{"compound": "substitutional Sc at the Co site 3.0 Å below the Co/Si-terminated CoSi(100) surface", "method": "BEEF-vdW on rescaled rev-vdW-DF2 geometries", "remark": "the same calculation in rev-vdW-DF2 missed its lab check on pure metals", "solute segregation energy (zero at the corresponding site 4.3 Å deep, negative where this site is more stable) [eV]": -0.76}
{"compound": "boron phosphide", "space_group": "F-43m, #216", "system": "helium interstitial at a coherent twin boundary (CTB) lying on (111), a rotation twin, charge 0", "method": "r2SCAN (VASP)", "remark": "not checked against measurements", "defect–fault interaction energy at the energetically preferred fault site, negative if attractive [eV]": -0.578}